Computed values

AlN in the NaCl (B1) structure containing 16.7% lithium and 16.7% phosphorus on the metal sites, stress-free, one quasi-random Al32Li8P8N48 cell; HSE06 on r2SCAN+rVV10 geometries (remark: not checked against measurements); valence band edge relative to the wurtzite VBM, with levels aligned at the anions: -1.34 eV; conduction band minimum relative to that of the wurtzite phase, anion-aligned: 0.76 eV
CH2CHCHCO adsorbed on the Al/Ru termination of RuAl(110); optB88-vdW//rev-vdW-DF2 (remark: the same calculation in rev-vdW-DF2 missed its lab check); adsorption energy (negative values indicate binding): -2.66 eV; formation energy E_f with respect to gaseous CH4, H2O and H2: 3.65 eV